crystal, case, theory, remark, result
amorphous Si3N4 with surface densities of 4.3 NH2 and 4.3 NH per nm², "reaction [C2H2N3]* + HfCp(NMe2)3 → NMe2* + [C2H2N3]Hf(C5H5)(NMe2)2 (HfCp(NMe2)3 = (cyclopentadienyl)tris(dimethylamido)hafnium) at a full inhibitor layer of 1,2,4-triazole (bound by triazole + NH2* → C2H2N3* + NH3; 3.4 per nm²), less one molecule per cell,, 1.16 nm² cell, gas at 10 Pa", transition-state theory on rev-vdW-DF2//r2SCAN+rVV10, not checked against measurements; a lower path may exist; its edge-sharing tetrahedra may be unusually reactive; one patch of a glass that a learned potential made; the slab has a lower form; with estimated vibrations, "log10 of the net rate per site in s⁻¹, ignoring competing reactions (150 °C) -22.2; log10 of the net rate per site in s⁻¹, ignoring competing reactions (250 °C) -19.0; log10 of the net rate per site in s⁻¹, ignoring competing reactions (350 °C) -16.9"
a free-standing (100) film of 8 cation layers cut from tetragonal (P42/nmc) ZrO2, "indexed on a 3.6 × 3.6 × 5.2 Å cell, with 1 × (O replaced by 2 F) on each face per 37 Å² cell", r2SCAN on r2SCAN+rVV10 geometries, "not checked against measurements; it may have no barrier to the lower form; rough, as the bare film leaves this phase; only metastable", "energy change from the bare film (per O replaced by 2 F, taking up HF and giving off H2O, negative if favorable) -2.342 eV"
m-HfO2(-111) fluorinated to 18.3 F per nm², "reaction Hf* + 4 F* + 4 Sn(acac)2(g) → Hf vacancy + Hf(acac)4(g) + 4 SnF(acac)(g) at a top Hf atom (originally bonded to already come out onto the surface, 6.3 Å from its site, and has 6 F), in a rebuilt form of the surface, 1.31 nm² cell", ωB97M-V//r2SCAN+rVV10, "r2SCAN+rVV10 missed its lab check on which materials etch; the surface has many rebuilt forms, and lower ones may exist; the surface is metastable, as it has a lower form", overall reaction energy per atom removed 1.92 eV
electron-induced dipolar dissociation of gaseous COBr2 into O⁻ and CBr2⁺, -, CCSD(T)//ωB97X-D3(BJ), not checked against measurements, thermochemical threshold energy at 0 K 14.62 eV
dimerized Ge(100)-(2×1) with one terminal Ge-H bond per dimer atom, "etch step (*Ge)2(*GeH)GeH + H2O(g) + H2O(g) → (*Ge)2(*GeH)Ge(OH) + H2(g) + H2O(g) (H2O replacing H, with a second H2O as the proton's relay), 1.28 nm² cell", r2SCAN+rVV10, "its k-points omit Γ, so the gap may be too wide", "highest occupied level of the slab (before the step, relative to vacuum) -4.92 eV; lowest unoccupied level of the slab (before the step, relative to vacuum) -3.54 eV; highest occupied level of the slab (after the step, with any gaseous product gone, relative to vacuum) -4.94 eV"
short-circuited V(110)/Pca2_1-Hf0.5Zr0.5O2(001)/V(110) heterostructure, "8 cation planes thick, ordered alloy, bcc V strained to fit the film, abrupt single-domain model, polarization counted from cubic fluorite", RPBE on r2SCAN+rVV10 geometries, not checked against measurements, out-of-plane electric field in the film (negative if it opposes the polarization) -2.5 MV/cm
amorphous CoSi2, melt-quenched, r2SCAN on PBEsol geometries, not fully relaxed; a learned potential made the glass, rough share of the projected density of states at the Fermi level (on Co) 79 %; rough share of the projected density of states at the Fermi level (on Si) 21 %
"MeSO3H adsorbed on hydroxylated monoclinic HfO2(-111), with 2.3 terminal OH and 2.3 bridging OH per nm²", "coverage 0.76 per nm², reacted: split into CH3SO3 (on Hf) and H (on O), 1 O-H bond opened", r2SCAN+rVV10, not checked against measurements; other products may be lower, reactive adsorption energy from the gas (negative if exothermic) -2.64 eV
aqueous cleavage of the Si-N bond of SiF3-NHSiH3 (a cluster model of silicon nitride) by water (helped by acetic acid), "3 further explicit waters, etchant at 1 mol/L, associative path", LC-ωPBE-D3(BJ)/SMD//B3LYP-D4, this method missed its lab check, "Gibbs energy of the reactant complex relative to the separated reactants (25 °C) 21.8 kJ/mol; Gibbs energy of the first intermediate relative to the separated reactants (adduct, 25 °C) 2.6 kJ/mol; Gibbs energy of the second intermediate relative to the separated reactants (adduct, 25 °C) 5.9 kJ/mol; Gibbs energy of the third transition state relative to the separated reactants (2 H transfers, 25 °C) 16.0 kJ/mol; Gibbs energy of the third intermediate relative to the separated reactants (adduct, 25 °C) -17.8 kJ/mol; Gibbs energy of the product complex relative to the separated reactants (25 °C) -48.2 kJ/mol"
"dissociative electron ionisation of isolated Cd(OH)2 (products: Cd(OH), OH⁺, 2 e⁻)", -, ωB97M-V//ωB97X-D3(BJ), not checked against measurements, thermochemical threshold energy at 0 K 16.50 eV
a 3-atom Cu cluster on α-cristobalite SiO2(101) with 4.9 F per nm², lowest heaped or upright form, r2SCAN+rVV10, -, shortest Cu-Cu distance within the cluster 2.25 Å; shortest distance to a surface O atom 2.05 Å; net Bader charge on the cluster 0.06 e; net Hirshfeld spin moment on the cluster 0.9 μB; adhesion energy against the free cluster frozen in this shape (positive if bound) 0.79 eV
NH3(ads) on freestanding ML-WSe2, "coverage 0.66 per nm², intact", r2SCAN+rVV10, -, net Bader charge on the adsorbate 0.02 e; vacuum level shift on adsorption -0.41 eV
clean Co(0001), "surface Co atom (bonded to 9 Co, and to Cl of the adsorbate; 0.1 Å above the adsorbate-free surface's top heavy atom; one of 7 alike) beside the adsorbed product of the step MoOCl4 → MoOCl3* + Cl*, coverage 1.19 per nm²", RPBE ΔSCF on r2SCAN+rVV10 geometries, "its lab check passed, but had no case like this; its calibration, in a metal, may not carry over; the product may have lower forms; about the mean of a spin-split line", "core-level Co 2p3/2 binding energy (from the Fermi level, calibrated to one measured line) 778.08 eV"
atomic Cl adsorbed on Si-terminated C54-TiSi2(111), -, rev-vdW-DF2, this method missed its lab check on binding energies, harmonic free energy of adsorption at 10 Pa (200 °C) -2.32 eV; harmonic free energy of adsorption at 10 Pa (300 °C) -2.12 eV; harmonic free energy of adsorption at 10 Pa (400 °C) -1.91 eV
clean Mo(110), "reaction MoO2(acac)2 → C10H13MoO6* + H* (by C-H scission; MoO2(acac)2 = bis(acetylacetonato)dioxomolybdenum) at a full inhibitor layer of bis(dimethylamino)dimethylsilane (bound by SiMe2(NMe2)2 → SiC6H17N2* + ½ H2; 2.0 per nm²), 1.54 nm² cell, gas at 10 Pa", transition-state theory on optB88-vdW//r2SCAN+rVV10, "not checked against measurements; the inhibitors move aside, over an unknown barrier; with estimated vibrations", log10 of the reaction probability per collision (250 °C) -4.8
reaction Ti(CH3NCH2)(N(CH3)2)3* → Ti(N(CH3)2)3* + CH3NCH2* on Al-terminated γ-TiAl(110), -, r2SCAN+rVV10//rev-vdW-DF2, this method puts whole depositions too far uphill; the slab's lower magnetic state isn't used, reaction energy (each species adsorbed separately) -0.83 eV
gas-phase reaction SiH2Cl2 + H2O → SiH2Cl(OH) + HCl, -, ωB97M-V//PBE0-D3(BJ) in PySCF, -, reaction enthalpy at 298 K -8.9 kJ/mol
diffusion of the pair of substitutional Al and a vacancy on Ti sites along the Σ5 (310)[001] symmetric tilt grain boundary in rock-salt TiN, -, GGA-PBEsol, not checked against measurements, "migration barrier (along [001]) 3.17 eV; migration barrier (along [1-30]) 2.69 eV; migration barrier in the easiest direction minus the bulk's -1.25 eV; migration barrier in the easiest direction minus the bulk's, plus the segregation energy -1.49 eV"
gas-phase dissociative ionization e⁻ + Hf(MeCp)Me → HfMe + MeCp⁺ + 2 e⁻, -, ωB97M-V//ωB97X-D3(BJ), not checked against measurements; spin-contaminated; a ground state's spin is unsure, thermochemical threshold energy at 0 K 12.30 eV
gas-phase reaction Mo(EtCp)2H2 → Mo(EtCp)2 + H2, -, r2SCAN-D4//PBE0-D3(BJ), not checked against measurements, reaction enthalpy at 298 K 113.2 kJ/mol
monoclinic HfO2(001) between TaN(001) electrodes, mean line of the regular O atoms 3 to 5.5 Å from the metal in the monoclinic HfO2(001) in a stack, LAK ΔSCF on r2SCAN geometries, "one small model of the interface; the stack has a lower, rebuilt form; the oxide's binding energies are probably too high", "core-level O 1s binding energy (from the Fermi level, calibrated to one measured line) 531.70 eV"
interstitial F in amorphous In-Ga-Zn oxide (In:Ga:Zn = 1:4:1), "at a site where it rests at charge -1 as a fluoride ion, with F bonded to Ga at 1.99 Å, Zn at 2.08 Å, Ga at 2.29 Å, Fermi level at the conduction band minimum, against ½F2", HSE06 (relaxed in HSE06), a learned potential made the glass; not checked against measurements; one site in one model, formation energy (charge -1) -3.81 eV
amidinate ligand transfer to the Ir(111) surface (IrO(Me-amd)* → IrO* + Me-amd*), "Me-amd: N,N'-dimethylacetamidinate", optB88-vdW//rev-vdW-DF2, the same calculation in rev-vdW-DF2 missed its lab check, activation barrier from the adsorbed reactant 0.11 eV
the gas-phase reaction Ga(NHtBu)3 → Ga(NH2)(NHtBu)2 + Me2C=CH2, -, CCSD(T)//PBE0-D3(BJ), not checked against measurements, reaction enthalpy at 298 K 61.9 kJ/mol